Computed values

compound & space group & case & theory & remark & result \\
\hline
C & - & freestanding sheet, uniaxially strained in-plane by +0.5%, normal to a shortest lattice vector & PW91 & doubtful: the k-mesh, or the interpolation on it, may be too coarse & ΔE vs. the undeformed cell 0.251 meV atom⁻¹; 2D uniaxial stress σ (positive in tension) 1.200 N/m \\
WTe2 & - & freestanding sheet, uniaxially strained in-plane by +3%, normal to a shortest lattice vector & PET-OMat-S (machine-learned potential) & - & ΔE vs. the undeformed cell 10.22 meV atom⁻¹; 2D uniaxial stress σ (positive in tension) 2.951 N/m \\
Fe3PtPd4Ni4 & Pmm2 & sheared by +1.5% between the [100] and [010] axes & EAM (force field) & - & ΔE vs. the undeformed cell 0.655 meV atom⁻¹; shearing stress 1.103 GPa \\
Pb2HfZrO6 & P4mm & under biaxial strain of +2% in the (100) plane & PET-OMat-S (machine-learned potential) & - & ΔE vs. the undeformed cell 7.718 meV atom⁻¹; average of the two in-plane principal stresses (tension taken as positive) 3.925 GPa \\
Ca2SnO4 & Pbam & +3.6% shear strain between [100] and [010] & PBEsol & - & ΔE vs. the undeformed cell 3.739 meV atom⁻¹; shearing stress 2.549 GPa \\
Zn4S3Se & P3m1 & +2% biaxial strain in the (0001) plane & Stillinger-Weber (force field) & - & ΔE vs. the undeformed cell 6.447 meV atom⁻¹; average of the two in-plane principal stresses (tension taken as positive) 2.549 GPa \\
BaHg & Pm-3m & (001) in-plane biaxial strain of +2%, no out-of-plane cell relaxation & PBE+D4 & doubtful & ΔE vs. the undeformed cell 5.689 meV atom⁻¹ \\
SnGeSb2Te5 & R3m & (0001) in-plane biaxial strain of -3.6%, no out-of-plane cell relaxation & rev-vdW-DF2 & - & ΔE vs. the undeformed cell 24.47 meV atom⁻¹; average of the two in-plane principal stresses (tension taken as positive) -3.495 GPa \\
Mo2CoNiP2 & P-62m & +1.5% shear strain between [0001] and [1-100] & SevenNet-0 (machine-learned potential) & - & ΔE vs. the undeformed cell -1.143 meV atom⁻¹; shearing stress 0.558 GPa \\
Mn6InGaC2 & P4/mmm & under biaxial strain of -1.5% in the (001) plane & MACE-MPA-0 (machine-learned potential) & - & ΔE vs. the undeformed cell 5.619 meV atom⁻¹; average of the two in-plane principal stresses (tension taken as positive) -5.094 GPa \\
4H-SiC & P63mc & +2.4% uniaxial strain along [1-100] & Vashishta (force field) & - & ΔE vs. the undeformed cell 5.901 meV atom⁻¹; axial stress under uniaxial loading (tensile positive) 7.540 GPa \\
Zr4AgCu & C2/m & +1.5% biaxial strain in the (010) plane & MACE-MPA-0 (machine-learned potential) & - & ΔE vs. the undeformed cell 4.363 meV atom⁻¹; average of the two in-plane principal stresses (tension taken as positive) 2.254 GPa \\